Computed values

formula & space group & system & method & remark & result \\
\hline
Co1 La3(100) slab & Pnma, no. 62 & thickness t = 6.9 Å & SOGGA & doubtful: it includes the strain energy of another functional's geometry & E$_{surf}$ 1.07 J/m^2 \\
Ag1 Ni2 Zr2 & P4/mbm, no. 127 & Cu substituting for Ni, on 1 of 12 sublattice sites & hybrid DFT (HSE06) & doubtful: it includes the strain energy of another functional's geometry & substitution energy 0.63 eV \\